orthorhombic Cu6GaSn (Pmm2, orthorhombic), +1.6% biaxial strain in the (001) plane by GGA-PBEsol => energy relative to the unstrained structure 3.569 meV atom⁻¹, mean biaxial stress (tension positive) 2.851 GPa
CdTe, +2.4% uniaxial strain along [111] by GGA-PBE => energy relative to the unstrained structure 1.911 meV atom⁻¹, uniaxial stress σ (positive in tension) 1.161 GPa
Sb8Te9 (R-3m), -1% uniaxial strain along [11-20] by revPBE+D3(BJ) => energy relative to the unstrained structure 0.394 meV atom⁻¹, uniaxial stress σ (positive in tension) -0.455 GPa
SnSi2O6 (C2), -2.4% biaxial strain in the (010) plane by MACE-MPA-0 (machine-learned potential) => energy relative to the unstrained structure 5.218 meV atom⁻¹, mean biaxial stress (tension positive) -2.443 GPa
orthorhombic Ti4CN3 (Pmmm, orthorhombic), +4.5% biaxial strain in the (001) plane, other dimensions held by GFN1-xTB (tight binding) => energy relative to the unstrained structure 62.95 meV atom⁻¹, mean biaxial stress (tension positive) 20.56 GPa
Zr3SiO8 (P-43m), +2.4% uniaxial strain along [110] by PET-OMat-S+D3(BJ) (machine-learned potential) => energy relative to the unstrained structure 4.372 meV atom⁻¹, uniaxial stress σ (positive in tension) 5.497 GPa
CdMnTe2 (Cm), +0.75% shear strain between [100] and [010] by SevenNet-0+D3(BJ) (machine-learned potential) => energy relative to the unstrained structure 0.021 meV atom⁻¹, τ 0.024 GPa
rhombohedral TaWC2 (R-3m, rhombohedral), -4.5% biaxial strain in the (10-10) plane by PET-MAD-S 1.6 (machine-learned potential) => energy relative to the unstrained structure 68.78 meV atom⁻¹, mean biaxial stress (tension positive) -25.75 GPa
trigonal HfZrNbN3 (P3m1, trigonal), +3.6% biaxial strain in the (10-10) plane, other dimensions held by PET-MAD-S 1.6 (machine-learned potential) => energy relative to the unstrained structure 45.08 meV atom⁻¹, mean biaxial stress (tension positive) 16.33 GPa
monoclinic BaTiO3 (Pm, monoclinic), +1.5% biaxial strain in the (001) plane by GGA-PBE => energy relative to the unstrained structure 2.437 meV atom⁻¹, mean biaxial stress (tension positive) 1.317 GPa
cubic Hf4Co7Ge6 (Im-3m, cubic), +3% shear strain between [110] and [001] by SevenNet-l3i5 (machine-learned potential) => energy relative to the unstrained structure 2.312 meV atom⁻¹, τ 1.742 GPa
Fe7Ni (C2/m), +1% biaxial strain in the (001) plane by EAM (force field) => energy relative to the unstrained structure 3.008 meV atom⁻¹, mean biaxial stress (tension positive) 4.123 GPa
rutile (TiO2), +4.5% shear strain between [100] and [001] by GFN1-xTB (tight binding) => energy relative to the unstrained structure 5.992 meV atom⁻¹, τ 4.601 GPa
Cu4In3AlO8 (C2/m), -1.5% biaxial strain in the (001) plane by GGA-PBEsol => energy relative to the unstrained structure 4.774 meV atom⁻¹, mean biaxial stress (tension positive) -3.793 GPa
orthorhombic ordered InTe0.25Se0.5S0.25 (Fmm2, orthorhombic), -4.5% biaxial strain in the (001) plane by DFT-LDA => energy relative to the unstrained structure 28.17 meV atom⁻¹, mean biaxial stress (tension positive) -4.159 GPa
Cd2Zn3S4Se (R3m), -3.6% biaxial strain in the (0001) plane by PET-OMat-S (machine-learned potential) => energy relative to the unstrained structure 20.89 meV atom⁻¹, mean biaxial stress (tension positive) -4.207 GPa
Zn2AsBr (P3m1), -3% biaxial strain in the (11-20) plane by DFT-LDA => energy relative to the unstrained structure 8.406 meV atom⁻¹, mean biaxial stress (tension positive) -1.912 GPa
monoclinic CaGa4O7 (C2/c, monoclinic), +2% biaxial strain in the (001) plane, other dimensions held by GFN1-xTB (tight binding) => energy relative to the unstrained structure 5.749 meV atom⁻¹, mean biaxial stress (tension positive) 3.318 GPa
Pb2ZrTiO6 (Pmm2), +2% biaxial strain in the (010) plane by PET-OMAD-S+D3(BJ) (machine-learned potential) => energy relative to the unstrained structure 6.697 meV atom⁻¹, mean biaxial stress (tension positive) 3.849 GPa
BiPd (Cmc21), +1% uniaxial strain along [100] by SevenNet-0 (machine-learned potential) => energy relative to the unstrained structure 0.199 meV atom⁻¹, uniaxial stress σ (positive in tension) 0.275 GPa
CsCdBr3 (P63/mmc), +3.6% shear strain between [11-20] and [1-100] by GGA-PBEsol => energy relative to the unstrained structure 1.171 meV atom⁻¹, τ 0.306 GPa
MoPt (P-6m2), -2% biaxial strain in the (0001) plane by MEAM (force field) => energy relative to the unstrained structure 23.50 meV atom⁻¹, mean biaxial stress (tension positive) -12.15 GPa
cementite-type Ni3C, +1.2% uniaxial strain along [001] by PET-MAD-S 1.6 (machine-learned potential) => energy relative to the unstrained structure 0.917 meV atom⁻¹, uniaxial stress σ (positive in tension) 2.679 GPa
WTe2, sheet, +1.5% biaxial strain in its plane by Stillinger-Weber (force field) => energy relative to the unstrained structure 5.207 meV atom⁻¹, mean normal membrane stress (tension positive) 1.465 N/m
tetragonal ordered InAs0.5P0.5 (P-4m2, tetragonal), +2.4% biaxial strain in the (001) plane, other dimensions held by PET-OMAD-S (machine-learned potential) => energy relative to the unstrained structure 11.81 meV atom⁻¹, mean biaxial stress (tension positive) 2.795 GPa
rhombohedral ordered AlAs0.5Sb0.5 (R3m, rhombohedral), +2.4% biaxial strain in the (10-10) plane by DFT-LDA => energy relative to the unstrained structure 11.40 meV atom⁻¹, mean biaxial stress (tension positive) 2.931 GPa
orthorhombic SrSnO3 (Imma, orthorhombic), -4.5% biaxial strain in the (001) plane, other dimensions held by PET-OMat-S (machine-learned potential) => energy relative to the unstrained structure 61.21 meV atom⁻¹, mean biaxial stress (tension positive) -17.57 GPa
monoclinic ordered InP0.625As0.375 (Pm, monoclinic), +2.4% uniaxial strain along [100] by GFN1-xTB (tight binding) => energy relative to the unstrained structure 4.268 meV atom⁻¹, uniaxial stress σ (positive in tension) 2.142 GPa
NaLaSn2O6 (I-42m), +1% biaxial strain in the (110) plane by MACE-MPA-0 (machine-learned potential) => energy relative to the unstrained structure 2.343 meV atom⁻¹, mean biaxial stress (tension positive) 2.776 GPa
SnGeO4 (Cmmm), +1.5% biaxial strain in the (010) plane by rigid-ion Morse (force field) => energy relative to the unstrained structure 9.394 meV atom⁻¹, mean biaxial stress (tension positive) 9.113 GPa
tetragonal Ga2AlP3 (I-4m2, tetragonal), -1.5% biaxial strain in the (001) plane by GGA-PBEsol => energy relative to the unstrained structure 4.150 meV atom⁻¹, mean biaxial stress (tension positive) -2.143 GPa
monoclinic Ge2Sb2Se5 (Cm, monoclinic), +0.8% biaxial strain in the (010) plane by r²SCAN => energy relative to the unstrained structure 0.653 meV atom⁻¹, mean biaxial stress (tension positive) 0.540 GPa